DFT results

Q: What does HSE06 on r2SCAN geometries give for Si on In's site at the perfect screw dislocation in cubic InP in F-43m (Burgers vector 1/2⟨110⟩, line along ⟨110⟩, core structure: glide set, reconstructed with a double period, one defect per 16.7 Å of line) (remark: not checked against measurements)?
A: The ground-state charge of the core-segregated defect with E_F at the middle of the band gap is 1 e, the thermodynamically stable defect charge state in bulk, midgap Fermi level is 1 e and the (+1/-1) transition level above the bulk valence band maximum for the defect at the dislocation core is 1.17 eV.